{"formula": "4H-SiC", "case": "B–B complex (B_Si–B_Si), 4H polytype, charge -1, spin 1/2, on the hexagonal site of Si and the hexagonal site of Si, about C1 symmetry, nucleus: C with 1 B at 1.66 Å and 3 Si at 1.89 to 1.92 Å, 3.17 Å from the atom with the most spin", "xc": "DFT-HSE06", "¹³C Fermi contact term a [MHz]": 9.07, "¹³C anisotropic hyperfine parameter b (A∥ = a + 2b) [MHz]": 3.05, "Voronoi spin population of the atom [electrons]": 0.026, "s contribution to the site's PAW-sphere spin magnetisation [electrons]": 0.002, "spin-up minus spin-down p occupation in the atom's PAW sphere [electrons]": 0.015}